compound & space group & system & method & lowest optical phonon at the zone centre (negative if imaginary) [cm⁻¹] \\
\hline
rhombohedral Al$_{3}$Ga$_{4}$P$_{3}$Sb$_{4}$ & R3m & +4.5% shear strain between [0001] and [1-100] & SevenNet-l3i5 (machine-learned potential) & 29.54 \\